DFT results

Crystal, Symmetry, Method, Result
wolframite-type MgWO4, P2/c, rev-vdW-DF2, magnetization M 0.00 μB per atom
InBr3, No. 12, the Bethe-Salpeter equation (on r2SCAN's bands), Bethe-Salpeter binding energy Eb of the first singlet exciton 0.867 eV; energy spacing from the lowest singlet exciton (S1) to the first nondark one 104 meV; exciton singlet–triplet splitting 159.4 meV